Computed values

Compound  Symmetry  Case  Functional  Remark  Result
Li2ReO3  R-3c, no. 167  -  N12  not the ground state  average DOS within approximately ±0.4 eV of the Fermi level 0.478 states/eV per atom; degree of spin polarisation around EF 0.28 %; highest spin moment of any atom 0.536 μB
Mn2CoZn  F-43m, no. 216  -  M06-SX  not the ground state  theoretical VBM–CBM gap 0.00 eV
NbTaV2C4  C2/m  -  PET-OMat-S (machine-learned potential)  -  ΔHf -0.49 eV atom⁻¹
Cr3C2  P4/mbm  +1.5% biaxial strain in the (110) plane, other dimensions held  PET-OMAD-S (machine-learned potential)  -  energy difference ΔE with respect to the unstrained lattice 8.347 meV/atom; avg. in-plane stress (+ = tension) 10.42 GPa
Mn2IrCo2PdAl2  P4mm, no. 99  -  PBEsol+DMFT  -  largest screened d-shell local moment in the paramagnetic phase 3.642 μB; max. instantaneous d moment 3.785 μB
C17H22O5S  P1  -  LDA  doubtful  reciprocal of the direction-averaged inverse hole effective mass 6.679 m_0
FeCuNi5  Imm2, no. 44  -  PBEsol  -  magnetic moment 0.79 μ_B/atom
C4Br4S3  P-1, no. 2  +0.75% biaxial strain in the (010) plane  HSE06+D3  -  length of lattice vector a 8.197 Å; unit-cell parameter b 8.315 Å; lattice constant c 9.216 Å; mass density 2.767 g cm⁻³; average nearest-neighbour interatomic distance 1.706 Å; shortest center-to-vertex distance in the Br coordination polyhedron 1.848 Å
MgZn6Te7  R3m, no. 160  -  PET-OMat-S (machine-learned potential)  -  volume 30.2 A^3/atom
TiIrCoAl  F-43m, no. 216  -  HSE06  -  magnetic moment 0.25 μ_B/atom
ordered CdSe0.5Te0.5  P3m1, no. 156  +1% biaxial strain in the (11-20) plane  PBEsol  -  volume 31.2 A^3/atom
CrMoAs2  Pmc21, no. 26  at 4 GPa  r2SCAN  -  length of lattice vector a 3.276 Å; unit-cell parameter b 6.207 Å; lattice constant c 5.804 Å; mass density 8.379 g cm⁻³; average nearest-neighbour interatomic distance 2.438 Å; shortest center-to-vertex distance in the Cr coordination polyhedron 2.398 Å
Pb2CuWO6  Fm-3m, no. 225  -  r2SCAN  -  mass density 9.911 g cm⁻³; average nearest-neighbour interatomic distance 2.118 Å; length of lattice vector a 7.978 Å; average of the 6 shortest interatomic distances from the Cu site 2.064 Å
Ta2NiSi2  P4/mbm  -  PET-OMat-S (machine-learned potential)  without LO-TO splitting  top zone-centre optical mode 514 cm-1
La3CuHfS7  P63, no. 173  -  PET-OMat-S (machine-learned potential)  doubtful: it relaxed to a cell whose proportions differ from the given one's by over 8%  ΔHf -1.80 eV atom⁻¹
YSc4N5  R-3m  +2% uniaxial strain along [1-100]  r2SCAN  -  volume 12.2 A^3/atom
TaTiCo2  Pmmm, no. 47  Pmmm order  SevenNet-0 (machine-learned potential)  -  volume 13.9 A^3/atom
ordered InP0.25As0.25Sb0.5  Aem2, no. 39  at 0.5 GPa  GAM  -  volume 32.8 A^3/atom
Co7Ni2  P-31m  -  PBEsol  -  magnetic moment 1.39 μ_B/atom
Ru3Pt2Ag  Cm, no. 8  +1% biaxial strain in the (001) plane  r2SCAN  -  average DOS within approximately ±0.2 eV of the Fermi level 1.128 states/eV per atom; energy difference ΔE with respect to the unstrained lattice 4.281 meV/atom; avg. in-plane stress (+ = tension) 4.513 GPa
Cs2SbF6  Fm-3m  -  SevenNet-0 (machine-learned potential)  -  longitudinal acoustic velocity (polycrystalline average) 2.131 km s⁻¹; vt (polycrystal) 1.076 km s⁻¹; ΘD (elastic) 125.8 K
PuGa  I4/mmm, no. 139  -  r2SCAN  -  magnetic moment 2.76 μ_B/atom
Ru2PtNiAl4  P4mm, no. 99  -  HISS+SOC  -  theoretical VBM–CBM gap 0.00 eV
MgBi2O6  P-31m, no. 162  -  HLE17  -  electron effective mass m* 0.23 m_0